Compound & Space group & System & Functional & Result \\
\hline
tin(II) oxide & Pmn2$_1$, No. 31 & +0.75% shear, axes [001] and [100] & PBE+D3(BJ) & energy difference ΔE with respect to the unstrained lattice 0.084 meV/atom; shear stress 0.182 GPa \\
InSbOF$_5$ & C2/m, No. 12 & +6.75% shear, axes [001] and [010] & SevenNet-0 (machine-learned potential) & energy difference ΔE with respect to the unstrained lattice 2.663 meV/atom; shear stress 0.852 GPa \\
α-quartz silicon(IV) oxide & P3$_1$21, No. 152 & -3% (0001) biaxial strain & non-SCC DFTB (tight binding) & energy difference ΔE with respect to the unstrained lattice 5.671 meV/atom; average of the two in-plane principal stresses (tension taken as positive) -2.624 GPa \\
VNiCu & Imm2, No. 44 & [001] axis strained uniaxially by -3% & PET-OMat-S (machine-learned potential) & energy difference ΔE with respect to the unstrained lattice 8.354 meV/atom; uniaxial tensile stress (negative in compression) -8.209 GPa \\
Cd$_5$HgS$_3$Te$_3$ & P3m1, No. 156 & -1% (11$\bar{2}$0) biaxial strain & DFT (PBE) & energy difference ΔE with respect to the unstrained lattice 1.290 meV/atom; average of the two in-plane principal stresses (tension taken as positive) -0.590 GPa \\
Sc$_2$AlGaO$_6$ & Cm, No. 8 & +2.4% equibiaxial strain in (010), other strain components zero & DFT (PBE) & energy difference ΔE with respect to the unstrained lattice 14.48 meV/atom; average of the two in-plane principal stresses (tension taken as positive) 8.526 GPa \\
iron monoboride & Pnma, No. 62 & [010] axis strained uniaxially by -1.2% & MACE-MPA-0 (machine-learned potential) & energy difference ΔE with respect to the unstrained lattice 0.956 meV/atom; uniaxial tensile stress (negative in compression) -3.292 GPa \\
tetragonal PbTiO3 & P4mm & +1.5% uniaxial strain along [100] & PET-OMAD-S (machine-learned potential) & energy difference ΔE with respect to the unstrained lattice 1.023 meV/atom; uniaxial tensile stress (negative in compression) 1.936 GPa \\
α-trisilicon tetranitride & P31c, No. 159 & -1.5% (11$\bar{2}$0) biaxial strain & DFT (PBEsol) & energy difference ΔE with respect to the unstrained lattice 6.994 meV/atom; average of the two in-plane principal stresses (tension taken as positive) -7.004 GPa \\
MgCd2SSe2 & Imm2 & -3.6% biaxial strain in the (001) plane, other dimensions held & DFT (PBE) & energy difference ΔE with respect to the unstrained lattice 25.82 meV/atom; average of the two in-plane principal stresses (tension taken as positive) -4.370 GPa \\
ordered PbSe$_{0.25}$S$_{0.25}$Te$_{0.5}$ & P4/mmm & +1.5% shear deformation between [001] and [110] & WC & energy difference ΔE with respect to the unstrained lattice 0.340 meV/atom; shear stress 0.232 GPa \\
Pb$_2$HfTiO$_6$ & Pmm2, No. 25 & -2% (001) biaxial strain & DFT (PBE) & energy difference ΔE with respect to the unstrained lattice 4.390 meV/atom; average of the two in-plane principal stresses (tension taken as positive) -2.078 GPa \\